Relaxed structures from a DFT study of interstitial Mo in Ge4SeS3 (P-1)

They can include metastable forms and reference structures, such as a clean host or a free molecule. Learned potentials proposed many of the starting structures, and made any amorphous part.

A periodic cell (Ge32MoS24Se8, charge +1, atomic moments summing to 0.9 μB), relaxed in r2SCAN+rVV10 with forces of up to 0.11 eV/Å left:
65
Lattice="2.3529 -11.3034 -0.0003 -11.5463 -0.0593 -0.0006 -3.515 2.8268 -10.6645" pbc="T T T"
Ge -4.425 -4.238 -10.119
Ge -7.338 -7.243 -9.986
Ge -1.083 -7.405 -9.437
Ge -13.688 -1.8 -9.381
Ge -8.048 -1.782 -9.391
Ge -5.705 0.998 -9.371
Ge -10.39 -4.662 -9.284
Ge -11.418 0.958 -9.322
S -4.561 -2.136 -9.175
Mo -5.136 -6.381 -9.068
S -12.804 -5.061 -9.077
S -7.275 -4.936 -9.126
S -13.797 0.58 -9.052
S -8.084 0.66 -9.096
S -9.306 -7.935 -9.044
S -10.426 -2.221 -9.045
S -3.352 -7.935 -8.819
S -4.177 -5.119 -7.131
Se -0.577 -7.816 -6.952
Se -6.3 -7.676 -7.043
S -5.121 0.505 -7.027
S -10.894 0.627 -6.976
S -9.963 -5.014 -6.914
Se -1.768 -2.167 -6.893
Se -7.556 -2.134 -6.914
Ge -8.507 1.055 -6.759
Ge -7.559 -4.691 -6.728
Ge -1.784 -4.728 -6.748
Ge -5.013 -1.901 -6.725
Ge -10.779 -1.795 -6.669
Ge -2.769 0.958 -6.68
Ge -9.669 -7.404 -6.593
Ge -4.029 -7.27 -6.12
Ge -4.056 -9.551 -4.051
Ge -11.096 -3.907 -3.965
Ge -8.866 -1.113 -3.956
Ge -9.896 -9.548 -3.946
Ge -7.663 -6.766 -3.916
Ge -1.86 -6.844 -3.944
Ge -5.31 -3.869 -3.919
Ge -3.075 -1.123 -3.914
Se -6.331 -0.744 -3.758
S -7.52 -9.171 -3.652
S -1.755 -9.199 -3.704
Se -10.91 -6.463 -3.712
Se -12.119 -0.768 -3.704
Se -5.138 -6.394 -3.615
S -8.722 -3.52 -3.649
S -2.932 -3.526 -3.594
S -5.812 -3.49 -1.551
S 0 -3.519 -1.586
S -9.231 -0.696 -1.581
S -4.596 -9.194 -1.549
S 1.193 -9.185 -1.535
S -2.255 -6.374 -1.465
S -8 -6.348 -1.542
S -3.466 -0.695 -1.507
Ge -7.056 -9.594 -1.287
Ge -8.199 -3.908 -1.279
Ge -5.857 -1.083 -1.265
Ge -1.186 -9.613 -1.184
Ge -10.373 -6.841 -1.248
Ge -2.371 -3.854 -1.232
Ge -11.593 -1.156 -1.214
Ge -4.64 -6.789 -1.002

A periodic cell (Ge32MoS24Se8, charge +1, atomic moments summing to 0.7 μB), relaxed in r2SCAN+rVV10 with forces of up to 0.17 eV/Å left:
65
Lattice="2.3529 -11.3034 -0.0003 -11.5463 -0.0593 -0.0006 -3.515 2.8268 -10.6645" pbc="T T T"
Ge -13.732 -1.842 -9.753
Ge -5.945 1.236 -9.64
Ge -6.905 -7.403 -9.435
Ge -1.118 -7.322 -9.377
Ge -4.517 -4.786 -9.382
Ge -10.276 -4.643 -9.364
Ge -8.054 -1.695 -9.41
Ge -11.363 1.04 -9.397
S -4.568 -2.294 -9.181
S -13.789 0.572 -9.198
S -9.264 -7.865 -9.08
S -3.508 -7.753 -9.072
S -6.923 -4.996 -9.052
S -12.684 -4.941 -9.073
S -10.369 -2.195 -9.106
S -8.189 0.709 -9.074
S -5.211 0.688 -7.349
S -9.762 -5.045 -7.001
S -4.004 -4.952 -7.006
Se -7.573 -2.108 -6.969
Se -1.785 -2.082 -7.039
S -10.979 0.611 -7
Se -6.388 -7.77 -6.921
Se -0.615 -7.774 -6.93
Ge -5.089 -1.64 -6.774
Ge -2.868 1.014 -6.818
Ge -9.624 -7.453 -6.702
Ge -3.885 -7.35 -6.654
Ge -7.388 -4.664 -6.677
Ge -1.61 -4.583 -6.695
Ge -10.827 -1.789 -6.702
Ge -8.622 1.011 -6.645
Ge -3.009 -1.149 -4.386
Ge -7.701 -6.776 -3.969
Ge -8.99 -1.147 -3.978
Ge -9.98 -9.663 -3.872
Ge -4.24 -9.419 -3.944
Ge -1.917 -6.638 -3.909
Ge -5.198 -3.757 -3.887
Se -10.919 -6.528 -3.76
Ge -11.08 -3.965 -3.84
Se -6.483 -0.652 -3.782
S -7.589 -9.204 -3.659
Se -5.159 -6.32 -3.717
S -8.669 -3.535 -3.695
S -1.867 -9.042 -3.641
Se -12.242 -0.903 -3.48
S -2.862 -3.324 -3.448
S -3.628 -0.594 -1.891
S -4.705 -9.134 -1.571
S -8.073 -6.346 -1.609
S -5.782 -3.469 -1.584
S -9.307 -0.653 -1.553
S 1.124 -9.216 -1.541
S 0.187 -3.765 -1.476
S -2.348 -6.419 -1.436
Ge -8.177 -3.905 -1.361
Ge -7.088 -9.539 -1.311
Ge -1.284 -9.543 -1.302
Ge -10.453 -6.832 -1.281
Mo -1.804 -2.139 -1.331
Ge -5.932 -1.059 -1.315
Ge -4.777 -6.74 -1.23
Ge -2.2 -4.359 -0.423
Ge -11.343 -1.046 -0.402

A periodic cell (Ge72MoS54Se18, charge +3, atomic moments summing to 2.5 μB), relaxed in r2SCAN+rVV10:
145
Lattice="6.8548 8.5378 -10.6638 6.9353 8.5062 10.6651 10.3842 -8.4173 -10.6642" pbc="T T T"
Se 17.8 0.808 -17.579
Ge 14.538 1.172 -17.422
Ge 14.279 -0.965 -14.96
Ge 13.08 4.751 -14.675
Ge 18.829 4.75 -14.644
Ge 16.434 1.76 -14.517
Se 13.192 2.241 -14.438
S 15.462 5.06 -14.359
S 21.207 5.153 -14.368
Se 14.45 -3.321 -14.147
S 16.501 -0.684 -14.145
S 13.633 -0.463 -12.436
S 10.286 2.233 -12.254
S 12.578 5.037 -12.295
S 18.357 5.079 -12.284
S 11.454 -3.398 -12.188
S 16.037 2.256 -12.204
Mo 15.616 -1.862 -12.142
Ge 11.265 -0.994 -11.97
Ge 13.65 1.945 -11.951
Ge 10.184 4.655 -11.988
Ge 15.966 4.705 -11.995
Ge 12.53 7.432 -11.916
Ge 18.297 7.499 -11.93
Ge 14.926 -1.556 -9.468
Ge 10.479 -7.376 -9.415
Ge 9.269 -1.648 -9.439
Ge 11.579 1.174 -9.384
Ge 8.124 3.98 -9.391
Ge 13.852 4.019 -9.438
Ge 19.76 4.005 -9.394
Ge 16.186 6.812 -9.404
Ge 22.001 6.845 -9.358
Ge 12.713 9.454 -9.424
Ge 12.78 -4.509 -9.348
Ge 10.417 6.744 -9.34
Ge 17.296 1.195 -9.243
S 10.446 -4.933 -9.086
S 12.659 -2.077 -9.117
S 9.214 0.76 -9.057
S 14.976 0.806 -9.066
S 17.328 3.501 -9.135
S 11.495 3.583 -9.083
S 13.8 6.426 -9.06
S 19.611 6.415 -9.089
S 10.335 9.169 -9.07
S 16.109 9.226 -9.106
S 21.89 9.268 -9.108
S 8.036 6.384 -9.04
Se 15.547 -2.055 -7.074
S 16.74 6.36 -7.051
S 7.559 -4.962 -7.028
Se 9.776 -2.081 -6.96
S 6.363 0.709 -6.986
S 12.123 0.732 -7.013
S 5.182 6.355 -6.972
S 10.947 6.372 -6.976
Se 18.96 9.279 -6.961
Se 8.598 3.581 -6.902
Se 14.37 3.619 -6.944
Se 13.181 9.279 -6.931
Ge 9.924 -4.605 -6.696
Ge 6.507 -1.7 -6.698
Ge 12.258 -1.66 -6.684
Ge 8.737 1.061 -6.676
Ge 5.363 3.948 -6.697
Ge 11.105 3.968 -6.7
Ge 16.875 3.98 -6.697
Ge 7.561 6.7 -6.678
Ge 13.313 6.742 -6.679
Ge 19.099 6.755 -6.739
Ge 9.928 9.58 -6.714
Ge 15.697 9.675 -6.745
Ge 14.452 1.12 -6.616
Ge 8.453 -1.074 -3.968
Ge 14.189 -0.974 -3.959
Ge 5.08 1.863 -3.964
Ge 10.829 1.871 -3.988
Ge 16.607 1.951 -3.958
Ge 13.054 4.657 -3.959
Ge 15.394 7.558 -3.992
Ge 17.606 10.344 -3.954
Ge 14.24 13.213 -3.978
Ge 7.275 4.532 -3.87
Ge 9.544 7.516 -3.893
Ge 11.819 10.334 -3.933
Se 10.959 -0.656 -3.758
Se 16.715 -0.595 -3.801
Ge 18.874 4.735 -3.844
Se 14.35 10.691 -3.76
Se 5.164 -0.656 -3.746
S 7.451 2.127 -3.67
S 13.199 2.248 -3.688
Se 9.784 5.011 -3.691
Se 15.578 5.039 -3.744
S 17.751 7.929 -3.663
Se 8.579 10.625 -3.706
S 16.606 13.58 -3.684
S 18.986 2.306 -3.628
S 11.904 7.931 -3.62
S 2.231 -0.672 -1.585
S 8.053 -0.694 -1.585
S 13.814 -0.594 -1.595
S 10.342 2.171 -1.613
S 16.102 2.222 -1.605
S 12.656 5.055 -1.585
S 14.9 7.889 -1.631
S 11.465 10.783 -1.573
S 13.742 13.542 -1.632
S 4.522 2.015 -1.523
S 6.958 4.817 -1.469
S 9.243 7.993 -1.392
Ge 2.099 1.726 -1.29
Ge 7.965 1.717 -1.323
Ge 13.71 1.826 -1.325
Ge 12.541 7.471 -1.279
Ge 14.845 10.311 -1.275
Ge 11.36 13.198 -1.344
Ge 13.65 15.95 -1.306
Ge 10.301 4.584 -1.239
Ge 16.008 4.641 -1.249
Ge 9.117 10.436 -1.232
Ge 4.686 4.106 -0.511
Ge 7.276 7.64 -0.288
Ge 8.265 3.846 1.134
Ge 11.638 1.13 1.22
Ge 10.652 6.852 1.231
Ge 13.97 3.977 1.283
Ge 12.832 9.665 1.32
S 5.853 3.424 1.541
S 8.189 6.354 1.512
S 11.584 3.557 1.586
S 13.846 6.401 1.589
S 10.441 9.244 1.631
S 12.686 12.069 1.599
S 8.682 3.54 3.538
S 2.945 3.477 3.632
S 7.542 9.146 3.619
Se 10.92 6.407 3.715
Se 9.776 12.058 3.773
Ge 11.054 3.874 3.933
Ge 5.271 3.859 3.975
Ge 7.641 6.762 3.96
Ge 9.963 9.541 3.976
Ge 9.593 7.45 6.721

A periodic cell (Ge32MoS24Se8, charge +3, atomic moments summing to 2.5 μB), relaxed in r2SCAN+rVV10 with forces of up to 0.16 eV/Å left:
65
Lattice="2.3529 -11.3034 -0.0003 -11.5463 -0.0593 -0.0006 -3.515 2.8268 -10.6645" pbc="T T T"
Ge -8.191 -1.703 -9.663
Ge -10.455 -4.501 -9.569
Ge -6.872 -7.446 -9.363
Ge -1.136 -7.352 -9.433
Ge -2.275 -1.735 -9.423
Ge -4.519 -4.631 -9.292
Ge -11.497 1.034 -9.348
Ge -5.744 1.066 -9.348
S -3.492 -7.823 -9.061
S -10.49 -2.151 -9.09
S -4.648 -2.189 -9.061
S -13.893 0.629 -9.057
S -9.249 -7.864 -9.041
S -12.774 -4.961 -9.017
S -8.17 0.658 -9.019
S -6.901 -5.046 -8.912
Se -7.482 -2.221 -7
S -5.227 0.666 -6.996
Se -0.625 -7.734 -6.948
S -9.751 -5.064 -6.935
S -3.936 -5.03 -6.896
Se -1.809 -2.057 -6.875
S -11.015 0.644 -6.929
Se -6.317 -7.871 -6.835
Ge -9.656 -7.544 -6.674
Ge -3.763 -7.476 -6.668
Ge -1.63 -4.547 -6.702
Ge -10.903 -1.715 -6.67
Ge -4.947 -1.728 -6.706
Ge -8.677 0.978 -6.725
Ge -2.881 1.066 -6.649
Ge -7.338 -4.73 -6.512
Ge -10.959 -4.417 -4.984
Ge -8.336 -1.079 -4.959
Ge -9.936 -9.467 -3.958
Ge -3.173 -1.087 -3.955
Ge -4.168 -9.429 -3.947
Ge -7.687 -6.82 -3.854
Ge -1.996 -6.716 -3.932
Ge -5.29 -3.859 -3.896
Se -10.992 -6.54 -3.842
Se -6.261 -0.658 -3.803
S -7.549 -9.244 -3.695
S -1.813 -9.094 -3.654
Se -5.18 -6.386 -3.683
S -8.461 -3.754 -3.735
S -2.91 -3.474 -3.674
Mo -10.338 -2.201 -3.703
Se -12.305 -0.62 -3.43
S 0.092 -3.386 -1.758
S -9.346 -0.886 -1.769
S -4.639 -9.216 -1.578
S 1.076 -9.024 -1.581
S -2.275 -6.284 -1.565
S -3.625 -0.608 -1.583
S -8.05 -6.448 -1.467
S -5.733 -3.514 -1.502
Ge -7.056 -9.729 -1.406
Ge -8.16 -3.965 -1.352
Ge -2.317 -3.83 -1.377
Ge -1.324 -9.478 -1.292
Ge -4.642 -6.788 -1.236
Ge -10.479 -6.69 -1.232
Ge -5.967 -1.078 -1.215
Ge -11.51 -1.245 -0.829

A periodic cell (Ge32MoS24Se8, charge +3, atomic moments summing to 2.5 μB), relaxed in r2SCAN+rVV10 with forces of up to 0.21 eV/Å left:
65
Lattice="2.3529 -11.3034 -0.0003 -11.5463 -0.0593 -0.0006 -3.515 2.8268 -10.6645" pbc="T T T"
Ge -6.794 -7.512 -9.416
Ge -1.063 -7.452 -9.416
Ge -10.471 -4.554 -9.413
Ge -7.744 -1.805 -9.316
Ge -11.306 1.011 -9.324
Ge -5.625 1.056 -9.309
Ge -13.396 -1.836 -9.23
S -9.162 -7.876 -9.121
S -3.432 -7.813 -9.096
S -12.764 -5.138 -9.06
S -6.934 -5.092 -9.055
Ge -4.721 -4.498 -9.135
S -11.005 -2.152 -9.121
S -13.673 0.49 -9.088
S -7.97 0.573 -9.045
S -5.222 -2.049 -8.947
S -9.837 -5.035 -7.068
Se -0.522 -7.852 -6.957
S -4.075 -5.005 -6.985
Se -6.311 -7.868 -6.919
S -10.9 0.603 -6.944
S -5.146 0.746 -6.922
Ge -9.572 -7.442 -6.777
Se -1.989 -2.154 -6.819
Se -7.774 -2.149 -6.809
Ge -3.833 -7.458 -6.736
Ge -1.672 -4.686 -6.697
Ge -10.948 -1.799 -6.673
Ge -8.499 0.916 -6.654
Ge -2.724 0.95 -6.678
Ge -7.51 -4.68 -6.635
Ge -5.285 -1.585 -6.321
Ge -7.501 -6.868 -4.075
Ge -1.761 -6.782 -4.092
Ge -11.038 -3.942 -4.071
Ge -9.736 -9.644 -4.047
Ge -4.061 -9.467 -3.973
Se -10.797 -6.478 -3.935
Ge -5.384 -3.866 -3.945
Ge -8.889 -1.079 -3.915
Ge -3.065 -0.972 -3.886
Se -6.345 -0.708 -3.756
S -7.381 -9.254 -3.67
Se -5.041 -6.374 -3.701
S -8.718 -3.518 -3.692
S -3.011 -3.403 -3.719
S -1.669 -9.132 -3.646
Se -12.07 -0.838 -3.635
S -7.964 -6.381 -1.664
S -4.504 -9.19 -1.592
S 1.281 -9.188 -1.648
Ge -10.197 -6.941 -1.596
S -2.175 -6.174 -1.64
S -0.09 -3.557 -1.606
S -5.82 -3.519 -1.587
S -9.162 -0.726 -1.527
S -3.457 -0.625 -1.528
Ge -8.199 -3.93 -1.368
Ge -2.575 -3.733 -1.428
Ge -6.902 -9.592 -1.278
Ge -1.161 -9.498 -1.291
Ge -4.609 -6.799 -1.181
Ge -5.843 -1.09 -1.229
Ge -11.505 -1.13 -1.1
Mo -0.273 -5.525 -0.134

A periodic cell (Ge72MoS54Se18, charge -4), relaxed in r2SCAN+rVV10:
145
Lattice="6.8548 8.5378 -10.6638 6.9353 8.5062 10.6651 10.3842 -8.4173 -10.6642" pbc="T T T"
Se 17.839 0.846 -17.704
Ge 14.612 1.157 -17.391
Ge 16.342 2.099 -15.255
Ge 13.189 4.679 -14.604
Ge 18.86 4.756 -14.626
Se 14.394 -3.305 -14.378
Ge 14.903 -0.459 -14.381
Se 13.284 2.17 -14.313
S 15.533 4.933 -14.26
S 21.237 5.119 -14.335
Mo 17.201 0.626 -13.481
S 12.601 5.039 -12.254
S 18.354 5.056 -12.253
S 11.465 -3.394 -12.238
S 10.32 2.253 -12.249
S 13.653 -0.53 -12.037
Ge 10.212 4.658 -11.997
Ge 11.299 -0.974 -11.904
S 16.037 2.146 -11.946
Ge 15.951 4.592 -11.918
Ge 12.533 7.445 -11.9
Ge 18.307 7.481 -11.902
Ge 13.635 1.848 -11.753
Ge 14.96 -1.587 -9.579
Ge 17.248 1.248 -9.557
Ge 10.485 -7.297 -9.54
Ge 8.157 3.989 -9.509
Ge 19.672 4 -9.457
Ge 10.475 6.809 -9.475
Ge 22.024 6.836 -9.462
Ge 12.718 -4.419 -9.424
Ge 13.934 3.965 -9.381
Ge 9.336 -1.698 -9.332
Ge 11.653 1.132 -9.327
S 8.112 6.391 -9.349
Ge 16.291 6.774 -9.335
S 10.366 -4.928 -9.159
S 9.264 0.747 -9.078
S 11.552 3.558 -9.069
S 13.901 6.386 -9.051
S 19.643 6.439 -9.079
S 10.385 9.229 -9.148
S 16.173 9.219 -9.085
S 21.93 9.27 -9.126
S 12.426 -2.056 -9.036
S 14.942 0.795 -9.003
S 17.286 3.655 -9.04
S 5.234 6.344 -7.146
S 10.993 6.392 -7.072
S 7.585 -4.991 -7.029
Se 15.551 -2.018 -6.977
S 6.408 0.683 -7.033
S 12.137 0.731 -6.954
Se 8.596 3.642 -6.989
S 16.809 6.404 -6.963
Se 13.238 9.253 -6.976
Se 14.411 3.591 -6.886
Se 19.026 9.282 -6.915
Se 9.638 -1.985 -6.824
Ge 5.377 3.957 -6.765
Ge 9.931 -4.597 -6.659
Ge 6.535 -1.728 -6.728
Ge 12.181 -1.693 -6.696
Ge 8.774 1.097 -6.727
Ge 11.096 4.009 -6.718
Ge 16.933 3.987 -6.666
Ge 13.35 6.734 -6.71
Ge 19.196 6.746 -6.694
Ge 7.615 6.758 -6.747
Ge 15.746 9.634 -6.729
Ge 9.951 9.669 -6.737
Ge 14.511 1.048 -6.628
S 6.827 7.173 -4.374
Ge 14.259 -1.025 -3.969
Ge 5.299 1.811 -4.025
Ge 16.652 1.912 -3.998
Ge 9.727 7.605 -4.032
Ge 14.285 13.209 -4.024
Ge 10.82 1.92 -3.945
Ge 13.046 4.674 -3.943
Ge 18.895 4.758 -3.943
Ge 15.438 7.59 -3.95
Ge 11.926 10.321 -3.897
Ge 17.694 10.326 -3.932
Se 8.69 10.656 -3.928
Ge 8.38 -0.944 -3.836
Ge 7.115 4.861 -3.843
Se 14.481 10.688 -3.793
Se 5.194 -0.722 -3.75
Se 10.913 -0.605 -3.702
S 7.67 1.796 -3.731
S 13.216 2.259 -3.666
S 19.012 2.307 -3.695
Se 9.731 5.07 -3.748
Se 15.552 5.06 -3.725
S 12.159 7.894 -3.696
S 16.642 13.594 -3.696
S 17.819 7.936 -3.617
S 9.002 7.97 -1.793
S 4.661 2.135 -1.663
S 13.806 13.52 -1.662
S 2.332 -0.648 -1.638
S 13.816 -0.589 -1.6
S 10.371 2.24 -1.583
S 16.131 2.227 -1.633
S 12.627 5.074 -1.587
S 14.932 7.901 -1.592
S 11.606 10.695 -1.598
S 8.076 -0.724 -1.453
S 6.754 5.148 -1.512
Ge 7.964 1.74 -1.39
Ge 2.27 1.765 -1.368
Ge 12.529 7.523 -1.366
Ge 13.73 1.835 -1.327
Ge 4.428 4.552 -1.318
Ge 10.244 4.67 -1.29
Ge 8.649 10.255 -1.324
Ge 14.842 10.334 -1.294
Ge 11.422 13.017 -1.325
Ge 16.051 4.64 -1.233
Ge 13.768 15.905 -1.209
Ge 6.25 7.491 -0.98
Ge 5.891 1.133 1.194
Ge 10.461 6.792 1.246
Ge 11.682 1.138 1.263
Ge 8.206 3.935 1.282
Ge 13.987 3.976 1.287
Ge 12.791 9.603 1.263
S 12.702 12.023 1.529
S 5.824 3.543 1.589
S 11.6 3.557 1.61
S 8.106 6.343 1.577
S 13.845 6.375 1.58
S 10.412 9.21 1.587
S 2.93 3.523 3.602
S 8.738 3.499 3.644
S 7.533 9.167 3.559
Se 10.929 6.408 3.724
Se 9.789 12.06 3.712
Ge 5.289 3.898 3.95
Ge 7.653 6.793 3.942
Ge 9.876 9.529 3.937
Ge 11.094 3.89 3.97
Ge 9.633 7.461 6.663
Se 6.377 7.805 6.93

A periodic cell (Ge32MoS24Se8, charge -4), relaxed in r2SCAN+rVV10 with forces of up to 0.19 eV/Å left:
65
Lattice="2.3529 -11.3034 -0.0003 -11.5463 -0.0593 -0.0006 -3.515 2.8268 -10.6645" pbc="T T T"
Ge -12.736 -1.705 -9.659
Ge -6.986 -8.177 -9.556
Ge -4.709 -4.483 -9.493
Ge -12.467 -7.864 -9.43
Ge -10.064 -4.729 -9.313
Ge -7.764 -1.869 -9.347
Ge -5.541 0.891 -9.319
S -4.679 -2.118 -9.181
S -2.813 1.121 -9.152
S -3.39 -7.992 -9.141
S -12.508 -5.079 -9.113
S -7.013 -4.895 -9.118
Ge -11.107 1.34 -9.131
S -9.45 -7.605 -9.045
S -10.24 -2.295 -9.048
S -7.952 0.529 -8.902
Se -1.751 -1.983 -7.174
S -3.956 -5.016 -7.128
Se -6.377 -7.875 -6.98
Se -0.677 -7.629 -6.868
S -9.752 -4.962 -6.948
Se -7.482 -2.158 -6.859
S -10.862 0.591 -6.889
S -5.129 0.594 -6.906
Ge -3.843 -7.438 -6.832
Ge -7.31 -4.701 -6.804
Ge -1.623 -4.529 -6.826
Ge -4.913 -1.826 -6.84
Ge -2.754 1.079 -6.784
Ge -9.689 -7.353 -6.673
Ge -10.786 -1.829 -6.696
Ge -8.48 0.953 -6.573
Ge -5.184 -3.903 -4.059
Ge -8.958 -1.095 -4.147
Ge -10.08 -9.446 -3.955
Ge -11.113 -3.947 -3.969
Se -12.29 -0.716 -3.962
Ge -4.143 -9.555 -3.938
Ge -1.844 -6.801 -3.921
Ge -7.779 -6.714 -3.935
S -8.711 -3.53 -3.903
Ge -3.237 -1.135 -3.919
Se -5.2 -6.424 -3.786
S -7.635 -9.095 -3.712
Se -10.946 -6.412 -3.678
S -2.834 -3.55 -3.704
S -1.75 -9.238 -3.631
Se -6.562 -0.767 -3.604
S -9.635 -0.538 -1.771
Ge -7.99 -3.892 -1.655
S -5.669 -3.631 -1.701
S 1.215 -9.361 -1.617
S -4.689 -9.167 -1.615
S -2.291 -6.345 -1.565
S 0.117 -3.316 -1.632
S -3.426 -0.81 -1.605
S -7.995 -6.262 -1.5
Ge -7.113 -9.454 -1.359
Ge -0.571 -0.646 -1.445
Ge -1.152 -9.76 -1.257
Ge -4.677 -6.742 -1.264
Ge -2.229 -3.872 -1.264
Ge -6.764 -1.455 -1.024
Ge -10.06 -6.626 -0.195
Mo -9.155 -2.391 -0.131

A periodic cell (Ge72MoS54Se18, charge -4), relaxed in r2SCAN+rVV10:
145
Lattice="6.8548 8.5378 -10.6638 6.9353 8.5062 10.6651 10.3842 -8.4173 -10.6642" pbc="T T T"
Ge 14.497 1.189 -17.34
Ge 13.137 4.611 -14.709
Ge 18.937 4.762 -14.665
Ge 16.42 1.845 -14.554
S 15.52 5.038 -14.551
Ge 14.18 -0.893 -14.504
S 16.59 -0.529 -14.308
S 21.284 5.154 -14.349
Se 13.279 2.194 -14.225
S 18.494 4.973 -12.293
S 12.774 5.198 -12.287
S 11.478 -3.495 -12.231
S 13.816 -0.792 -12.193
S 10.354 2.196 -12.209
Ge 16.186 4.669 -12.242
S 16.22 2.307 -12.136
Ge 11.497 -1.044 -11.922
Ge 10.366 4.607 -11.812
Ge 17.399 7.158 -11.663
Ge 14.14 1.953 -10.863
Mo 14.971 6.178 -10.775
Ge 14.931 4.047 -9.627
Ge 18.336 8.925 -9.566
Ge 9.288 -1.671 -9.477
Ge 10.487 -7.382 -9.376
Ge 15.136 -1.823 -9.409
Ge 11.584 1.253 -9.426
Ge 8.145 4.011 -9.376
Ge 19.808 4.005 -9.359
Ge 12.835 9.416 -9.376
Ge 12.832 -4.594 -9.329
Ge 17.607 1.096 -9.283
Ge 10.627 6.701 -9.333
Ge 22.113 6.804 -9.286
S 13.302 6.944 -9.156
S 10.434 -4.955 -9.063
S 12.749 -2.172 -9.066
S 9.193 0.727 -9.079
S 15.168 0.678 -9.056
S 11.507 3.574 -9.144
Ge 16.562 7.121 -9.144
S 10.394 9.116 -9.113
S 15.916 9.479 -9.081
S 8.055 6.367 -9.006
S 21.921 9.227 -9.039
S 17.399 3.483 -8.943
S 19.774 6.357 -8.91
S 7.518 -4.952 -7.051
Se 14.396 3.718 -7.116
Se 9.81 -2.076 -6.988
S 6.381 0.687 -6.996
S 12.179 0.735 -7.047
Se 18.958 9.207 -6.958
Se 15.545 -1.96 -6.906
Se 8.616 3.557 -6.905
S 5.24 6.335 -6.928
S 10.963 6.327 -6.939
S 16.833 6.401 -6.869
Se 7.464 9.215 -6.901
Ge 6.533 -1.733 -6.772
Ge 11.167 3.899 -6.827
Ge 13.341 6.803 -6.783
Se 13.145 9.391 -6.823
Ge 10.015 9.53 -6.768
Ge 9.889 -4.615 -6.716
Ge 12.336 -1.676 -6.718
Ge 8.746 1.042 -6.716
Ge 14.477 1.213 -6.66
Ge 5.384 3.933 -6.67
Ge 7.624 6.684 -6.681
Ge 15.696 9.771 -6.729
Ge 16.857 4.009 -6.543
Ge 19.215 6.756 -6.503
Ge 8.442 -1.098 -4.227
Ge 4.959 1.909 -4.003
Ge 7.274 4.661 -3.969
Ge 9.667 7.526 -3.96
Ge 15.478 7.571 -3.964
Ge 17.792 10.311 -3.956
Se 5.057 -0.63 -3.856
Ge 10.755 1.829 -3.941
Ge 16.567 1.914 -3.946
Ge 13.007 4.62 -3.945
Ge 18.817 4.661 -3.927
Ge 11.883 10.325 -3.915
Ge 14.309 13.206 -3.919
Ge 14.155 -0.931 -3.817
Se 16.695 -0.6 -3.77
Se 4.013 4.95 -3.786
Se 8.612 10.637 -3.758
S 18.946 2.249 -3.687
S 7.351 2.268 -3.694
Se 9.785 5.001 -3.69
Se 15.539 5.023 -3.739
Se 14.404 10.694 -3.676
Se 10.807 -0.695 -3.61
S 13.134 2.213 -3.639
S 12.033 7.908 -3.641
S 17.851 7.89 -3.622
S 16.658 13.558 -3.55
S 7.771 -0.53 -1.799
S 2.203 -0.645 -1.615
S 4.512 2.182 -1.648
S 10.257 2.198 -1.597
S 16.113 2.222 -1.593
S 6.822 5.069 -1.598
S 12.65 5.051 -1.58
S 9.138 7.864 -1.612
S 14.953 7.871 -1.595
S 11.457 10.739 -1.563
S 13.726 13.574 -1.582
S 13.868 -0.628 -1.527
Ge 5.477 -0.97 -1.387
Ge 2.135 1.76 -1.325
Ge 7.848 1.889 -1.323
Ge 4.431 4.631 -1.299
Ge 6.749 7.476 -1.313
Ge 12.566 7.475 -1.288
Ge 9.074 10.295 -1.272
Ge 11.344 13.176 -1.335
Ge 13.599 16.004 -1.277
Ge 13.695 1.684 -1.248
Ge 10.273 4.597 -1.177
Ge 16.043 4.611 -1.242
Ge 14.927 10.301 -1.193
Ge 13.854 3.955 1.239
Ge 8.144 3.949 1.339
Ge 10.491 6.761 1.271
Ge 12.812 9.623 1.319
S 11.558 3.655 1.535
S 13.867 6.422 1.524
S 5.802 3.645 1.625
S 8.111 6.405 1.59
S 10.439 9.207 1.632
S 12.692 12.037 1.619
S 2.989 3.417 3.675
S 8.729 3.625 3.695
Se 10.95 6.426 3.75
S 7.598 9.139 3.73
Ge 11.149 3.88 3.836
Se 9.807 12.005 3.776
Ge 5.364 3.885 3.938
Ge 7.696 6.733 3.969
Ge 9.982 9.485 4.002
Ge 9.524 7.39 6.703
